First-principles data

According to r2SCAN, Sr11Ir4O24 (space group I41/a) has a μ_0M_s of 0.091 T and a Fermi-level spin polarization of 59 %.
At the r2SCAN level, CaAsO3 (space group Cmcm) shows an As quadrupolar coupling constant CQ (absolute value) of 107 MHz and a highest zero-field quadrupole resonance frequency of the As nuclei of 61.3 MHz.
According to r2SCAN, the 121Sb Mössbauer spectrum of AmSb3O9 (space group Cmcm) has an average isomer shift relative to InSb of 8.37 mm/s.
At the r2SCAN+rVV10 shifted to the HSE06 gap level, YPuNBr3 (space group C2/m) shows a principal refractive index at 589 nm (24° from a) of 2.10, a refractive index (589 nm, 55° from c) of 2.22 and a refractive index nb at 589 nm of 2.32.
According to HSE06, MgV2O4 (space group Pbcm) has a theoretical smallest direct band-gap energy Eg,dir of 2.73 eV.
According to r2SCAN, Zr2VPd9 (space group P4/mmm) has an average Bader volume of Zr of 12.4 Å³, an average Bader volume of V of 10.6 Å³ and an average Bader volume of Pd of 16.8 Å³.
According to r2SCAN, Au6Zn2Ga (space group C2/m) has an average interband ε₂ between 800 and 2500 nm of 47.
At the r2SCAN level, Sc6Ge2BiTe3 (space group C2/m) shows a mean atomic volume of 24.4 Å3/atom.